Calculated properties

tetragonal Bi2O3 (P-42_1c, #114) by GGA-PBEsol => total (electronic + ionic) dielectric constant 35.7; vs expt.: Bi2O3 (P21/c): static permittivity = 18.2 (298 K, at 2 MHz)
NaBiSe2 (R-3m) by r²SCAN => total (electronic + ionic) dielectric constant 46.6